Computed values

Q: What does r2SCAN+rVV10 give for a C atom (bonded to 2 H, C and Al; one of 3 alike) of intact adsorbed AlEt3 on silicon (100) surface (2×1) whose dimers each carry one hydrogen atom and one NH2 group, with all the groups on the same side of the row (coverage 0.85 × 10¹⁴ cm⁻²)?
A: The carbon–hydrogen bond length is 1.10 Å, the d(C–C) is 1.53 Å, the carbon–aluminum bond length is 1.99 Å and the Δz above the uppermost heavy atom of the adsorbate-free surface is 2.4 Å.

Task: estimate the r2SCAN+rVV10 result for a C atom (in CH3; bonded to 3 H, and to Ge of the surface) of reacted GaMe3 (split into C2H6Ga (on Ge) and CH3 (on Ge)) on Ge(100)-(2×1) with the dangling bond of every dimer atom saturated by one H (coverage 0.78 × 10¹⁴ cm⁻²) (remark: other products may be lower).
Answer: carbon–hydrogen bond length 1.09 Å, C(adsorbate)-Ge(surface) bond distance 1.98 Å and Δz above the uppermost heavy atom of the adsorbate-free surface 1.8 Å